First-principles data

amorphous In2O3, O atom (neighbours In at 2.12 Å (which has 6 O), In at 2.14 Å (6 O), In at 2.16 Å (5 O)), defect-free, quenched sample 6, 1 eV broadening, energy scale calibrated to ZnO's measured peak by LAK with a full core hole on r2SCAN geometries (remark: not checked against measurements; a learned potential made the glass) => maximum cross-section σ_max of the 1st of 2 O K-edge absorption peaks 0.99 Mb, peak absorption cross section at the oxygen K edge (2nd peak out of 2) 0.78 Mb